According to DFT (PBE), hexagonal palladium silicide (Pd2Si) (No. 194) (at 3 GPa) has a density of states within about 0.2 eV of the Fermi level of 0.455 states/eV per atom.
According to PW91, orthorhombic RuAg3 (No. 65) has a net magnetic moment of 0.20 μB/atom.
According to revPBE, rhombohedral SrSc2ZrO6 (No. 155) has a hole mass (harmonic mean over directions) of 0.885 m_e.
At the DFT (PBE) level, Ta9Co2S6 (P-62m) (+1.5% biaxial strain in the (0001) plane) shows a volume of 18.3 Å³/atom.
At the r2SCAN meta-GGA level, orthorhombic Sn2PbSi5 (No. 35) (under biaxial strain of -2% in the (001) plane) shows a density of states within about 0.2 eV of the Fermi level of 0.066 states/eV per atom, an energy relative to the unstrained cell of 7.707 meV/atom and a mean in-plane stress, positive in tension of -2.465 GPa.
According to r2SCAN+rVV10, BiRuO3 (R3c) (+1.5% uniaxial strain along [0001], other dimensions held) has a density of states within about 0.2 eV of the Fermi level of 0.669 states/eV per atom.
At the vdW-DF level, Hf2S2SeTe (P3m1) shows a formation energy of -1.24 eV/atom.
At the DFT (PBEsol) level, WNbO4 (Cmmm) (-1% uniaxial strain along [010]) shows a lattice constant a of 6.964 Å, a lattice constant b of 6.959 Å, a lattice constant c of 2.775 Å, a density of 8.415 g/cm³, a mean distance to the nearest neighbour of 1.980 Å and a shortest distance from O to its first shell of neighbours of 1.954 Å.
According to HSE06@PBE, monoclinic Sn2PtS3Se3 (No. 8) (under biaxial strain of +2.4% in the (001) plane) has a calculated smallest direct gap of 1.651 eV.
At the DFT (PBE) level, rhombohedral tetratantalum hafnium pentacarbide (HfTa4C5) (No. 166) (under biaxial strain of -0.5% in the (0001) plane) shows a density of states within about 0.2 eV of the Fermi level of 0.274 states/eV per atom.
At the HSE06 hybrid DFT level, Sr2HfZrO6 (Amm2) shows a calculated smallest direct gap of 5.533 eV.
According to rSCAN, orthorhombic IrNiSi2 (No. 31) has a density of states within about 0.2 eV of the Fermi level of 0.162 states/eV per atom.
According to r2SCAN meta-GGA, trigonal InAl2As2P (No. 156) has a formation energy of -0.55 eV/atom.
At the HSE06 hybrid DFT level, a sheet of chromium(III) oxychloride (CrOCl) shows an electron affinity of 3.98 eV.
At the SCAN level, orthorhombic RuCuAl2 (No. 67) shows a calculated band gap of 0.00 eV.
According to r2SCAN meta-GGA, orthorhombic InAlN2 (No. 33) (uniaxial strain ε = +1% along [010]) has a mean electron effective mass of 0.22 m_e.